Computed values

Crystal	Symmetry	Case	Functional	Remark	Result
SiC	P63mc	6H polytype, in shear on (10-10) along [-12-10], other stresses relaxed	RPBE	not checked against measurements	engineering shear strain γ$_m$ corresponding to the stress maximum 28 %
a single Cr adatom at a B step (with a triangular microfacet) of Au(111)	-	-	transition-state theory on r²SCAN+rVV10	this method missed its lab check on barriers; only a scale, as the barrier is under 3 kT	hop frequency per pathway on the terrace at 25 °C 3.3e+11 s⁻¹; hop frequency per pathway on the terrace at 100 °C 4.8e+11 s⁻¹; hop frequency per pathway on the terrace at 250 °C 7.3e+11 s⁻¹; hop frequency per pathway on the terrace at 400 °C 9.3e+11 s⁻¹
CH$_3$CH$_2$I* → C$_2$H$_5$* + I* on Ru(0001) precovered with 2.9 PF$_3$/nm²	-	surface cell area 1.02 nm²	harmonic transition-state theory on r²SCAN+rVV10//rev-vdW-DF2	the same calculation in rev-vdW-DF2 missed its lab check on clean surfaces' barriers	log10 of the rate constant of the forward reaction in s⁻¹ at 200 °C 8.7; log10 of the rate constant of the forward reaction in s⁻¹ at 300 °C 9.4; log10 of the rate constant of the forward reaction in s⁻¹ at 400 °C 9.8; base-10 logarithm of the per-site reverse rate constant in s⁻¹ at 300 °C and unit coverages -5.8
a-InGaZnO (In:Ga:Zn = 4:1:1)	-	In atom (with a share of the trapped electrons; neighbours O at 2.17, 2.20, 2.23 and 2.37 Å; nearest metal In at 2.81 Å; 2.63 Å from the defect) at interstitial H (charge -1; as a hydroxyl; nearest metals In at 2.6 Å, In at 2.6 Å, In at 2.7 Å, Ga at 3.1 Å and In at 3.1 Å)	r2SCAN meta-GGA	a learned potential made the glass; metals trap two of the electrons, and in HSE06 such forms are almost never as stable as charge +1; includes a lasting rearrangement of the glass	excess s-electron population in the atomic sphere over that of the same atom in the absence of the defect 0.12